Computed values

With PBEsol on r2SCAN geometries, we obtain for Pd migration by the vacancy mechanism in NiAl (Pm-3m) (on Al's site, paired with a vacancy of Al) (remark: the same calculation in r2SCAN missed its lab check; an upper bound) an activation energy of diffusion at a fixed vacancy concentration of 2.03 eV.